Computed values

Ir (fcc) sigma-9 (114)[11̄0] symmetric tilt boundary containing B, area per solute atom of 1.25 nm²; r2SCAN (remark: this method missed its lab check); segregation energy from an interstitial site in bulk Ir (negative if bound) (most stable site): -1.68 eV
H at the coincidence interface of Ir(111) with Ta-terminated WC-type TaN(0001), one solute atom per 1.02 nm², matched at 16:13 surface cells, rotated by 13.9°, TaN strained by 2.7% and 2.7%; r2SCAN (remark: not checked against measurements; an idealized interface, with no sites tried inside the TaN); segregation energy from an interstitial site in bulk Ir (negative if bound) (most stable site): -1.33 eV
N at the coincidence interface of Ir(111) with N-terminated wurtzite AlN(000-1), one solute atom per 0.77 nm², with AlN strained 1% and 1% to fit a 4:3 surface-cell match at 30° rotation; r2SCAN (remark: not checked against measurements; an idealized interface, with no sites tried inside the AlN); segregation energy from an interstitial site in bulk Ir (negative if bound) (most stable site): -1.74 eV
N at the coincidence interface of Ir(111) with Ti-terminated TiN(111), one solute atom per 1.02 nm², matched at 16:13 surface cells, rotated by 13.9°, TiN strained by 0.8% and 0.8%; r2SCAN (remark: not checked against measurements; an idealized interface, with no sites tried inside the TiN); segregation energy from an interstitial site in bulk Ir (negative if bound) (most stable site): -2.58 eV